DFT results

W substituting for Ir in L12 TiIr3 (Pm-3m) (1 in 24) was studied in SevenNet-l3i5 (machine-learned potential), where its substitution energy equals 0.80 eV. Within r²SCAN, Ta-site Na in ditantalum pentoxide (Cmmm, No. 65) (1 in 8) is found to have a substitution energy of 12.62 eV.